First-principles data

Crystal, Symmetry, System, Method, Remark, Calculated band gap [eV]
CaRuAs, P4/nmm, -, HSE06+D3(BJ), -, 0.0
HfNb2MoC4, C2/m, "+1.5% uniaxial strain along [001], other dimensions held", MS-PBEl, -, 0.0
Nb2S2SeTe, -, freestanding sheet, HSE06, -, 0.0
Ga3Al2N2P3, Cm, -, HSE06, -, 0.9
CuAgTlAlS4, I-4, -, r2SCAN, -, 0.4
CuSn2As3, Cc, +4.5% shear strain between [100] and [010], HSEsol, "doubtful: the k-points may have missed a band edge, or a crossing of bands", 0.2
UPdAs2, P4/nmm, -, HISS, -, 0.0
Sr3LaRuZnO8, Amm2, -0.8% biaxial strain in the (100) plane, HSE06, -, 2.4
C7H9NO2S, P1, -0.75% biaxial strain in the (100) plane, revM11, -, 10.4
NaSr2Fe2N3, Cc, -, HSE06, -, 1.7
Cd6Zn2Se5Te3, P3m1, +0.75% shear strain between [0001] and [1-100], PBEsol, -, 0.0
Li2TiBr6, P-31m, -, CAM-B3LYP, -, 5.6
LuTaO4, Cmc2_1, on the lattice of LaTaO4, PBEsol, -, 3.4
C10H10Br2N2, P-1, at 2 GPa, rVV10, -, 0.9
ScTaPt4Ga2, P-6m2, at 9 GPa, HSE12s+SOC, -, 0.0
Pb2H2Cl4, P2_1/c, -, LAK, -, 1.1